Computed values

Within r²SCAN, the Mgᵢ defect in tetragonal Sn₂GeSi (space group I-42d) (remark: sensitive to the k-mesh, may include the filling of a band) is found to have an interstitial magnesium binding energy of -1.66 eV and a voltage for inserting one magnesium atom of -0.83 V. The Mgᵢ defect in tetragonal ThFeAsN (space group P4/nmm) was studied in r²SCAN (remark: with one Fe atom pushed out of its site, with the framework broken), where its interstitial magnesium binding energy equals -2.48 eV. The Mgᵢ defect in η-carbide Ti₃NiAl₂C was studied in r²SCAN, where its interstitial magnesium binding energy equals -3.14 eV, its voltage for inserting one magnesium atom equals -1.57 V, its relaxation volume of one Mg interstitial equals 8.2 Å³ and its Mg-induced change in net cell magnetic moment (one atom added) equals 0.00 Bohr magnetons. The Mgᵢ defect in orthorhombic Hf₃BN₂ (space group Immm) was studied in r²SCAN (remark: with the framework broken), where its interstitial magnesium binding energy equals -7.16 eV. Within r²SCAN, the Mgᵢ defect in tetragonal GeSiS₄ (space group I-4) (remark: with the framework broken) is found to have an interstitial magnesium binding energy of 0.56 eV. Interstitial Mg in Ga4SnSb2Te (space group I-42m) was studied in r²SCAN (remark: with one Ga atom pushed out of its site), where its interstitial magnesium binding energy equals -0.99 eV, its voltage for inserting one magnesium atom equals -0.49 V and its relaxation volume of one Mg interstitial equals 26.6 Å³. The Mgᵢ defect in pyrochlore Lu₂Ru₂O₇ was studied in r²SCAN (remark: may include the filling of a band), where its interstitial magnesium binding energy equals 0.37 eV and its voltage for inserting one magnesium atom equals 0.18 V. Interstitial Mg in HgCd4S5 (space group R3m) was studied in r2SCAN+rVV10 (remark: with one Hg atom pushed out of its site, with the framework broken), where its interstitial magnesium binding energy equals 0.77 eV. Interstitial Mg in Ba5Co4MnO14 (space group P21) was studied in r2SCAN+U, where its interstitial magnesium binding energy equals 3.12 eV, its voltage for inserting one magnesium atom equals 1.56 V, its relaxation volume of one Mg interstitial equals 13.7 Å³ and its Mg-induced change in net cell magnetic moment (one atom added) equals -2 Bohr magnetons. Within r²SCAN, the Mgᵢ defect in thortveitite-type Sc₂Ge₂O₇ (space group C2/m) (remark: with the framework broken) is found to have an interstitial magnesium binding energy of 0.17 eV. Interstitial Mg in Zr3N4 (space group Pnma) was studied in r²SCAN (remark: may include the filling of a band), where its interstitial magnesium binding energy equals -1.97 eV and its voltage for inserting one magnesium atom equals -0.98 V. Within r²SCAN, the Mgᵢ defect in orthorhombic In₂AlN₃ (space group Cmc2₁) (remark: may include the filling of a band) is found to have an interstitial magnesium binding energy of -3.09 eV and a voltage for inserting one magnesium atom of -1.54 V. Within r²SCAN, the Mgᵢ defect in monoclinic HfZr₅C₄ (space group C2/m) is found to have an interstitial magnesium binding energy of -4.27 eV, a voltage for inserting one magnesium atom of -2.13 V, a relaxation volume of one Mg interstitial of 19.1 Å³ and a Mg-induced change in net cell magnetic moment (one atom added) of 0.00 Bohr magnetons. The Mgᵢ defect in monoclinic Lu₄Al₂O₉ was studied in r²SCAN (remark: with the framework broken), where its interstitial magnesium binding energy equals -2.48 eV. Within r2SCAN+rVV10, the Mgᵢ defect in trigonal Cd₅TeSe₄ (space group P3m1) (remark: with one Cd atom pushed out of its site, may include the filling of a band, with the framework broken) is found to have an interstitial magnesium binding energy of -0.29 eV. The Mgᵢ defect in tetragonal Fe₂Co₃ (space group I4/mmm) was studied in r²SCAN (remark: with one Co atom pushed out of its site, with the framework broken), where its interstitial magnesium binding energy equals -5.44 eV.